Calculated properties

| crystal | symmetry | system | method | electron affinity [eV] |
|---|---|---|---|---|
| ScAsO4 | Cmcm, #63 | (011) facet, terminated by 4 O, with As beneath, from the bulk band edges | r2SCAN meta-GGA | 4.70 |
| defect zinc blende Si3P4 | - | (110) facet, SiP2-terminated, with P beneath, from the bulk band edges | HSE06 hybrid DFT | 4.98 |
| Ca4PNSe | Cmcm, #63 | (110) facet, terminated by a half layer of Ca, with Ca beneath, from the bulk band edges | HSE06 hybrid DFT | 0.72 |
| Ba7Sn(BO3)6 | R-3, #148 | (10-11) facet, BO-terminated, with BaO2 beneath, from the bulk band edges | HSE06 hybrid DFT | 1.17 |
| LaMnN2 | Pmmn | (100) surface, ending in LaMnN2 over LaMnN2, from the bulk band edges | HSE06 hybrid DFT | 2.15 |
| Pb3P2S8 | P213, #198 | (110) facet, S-terminated, with a half layer of Pb2S4, S, P, S, Pb, Pb and S beneath, from the bulk band edges | HSE06 hybrid DFT | 3.39 |
| CdAlBiTe | R3m | (11-20) surface, ending in CdAlBiTe over CdAlBiTe, from the bulk band edges | r2SCAN+rVV10 | 4.39 |
| Sr2GdSbO6 | P21/c | (001) surface, ending in O over 2 Sr, from the bulk band edges | HSE06 hybrid DFT | -0.31 |
| Ca2Ge3O8 | C2/m, #12 | (100) facet, Ca-terminated, with 4 O beneath, from the bulk band edges | HSE06 hybrid DFT | -0.89 |
| K5AuP2 | P63/mmc, #194 | (10-11) facet, K-terminated, with K, K and KP beneath, from the bulk band edges | r2SCAN+rVV10 | 1.14 |
| Cs3Co(NO2)6 | Fm-3, #202 | (111) facet, terminated by a half layer of Cs, with 3 O beneath, from the bulk band edges | r2SCAN+U | 2.22 |
| HgCd2Te3 | Cc | (010) surface, ending in HgCdTe2 over Cd2Te2, from the bulk band edges | HSE06 hybrid DFT | 4.60 |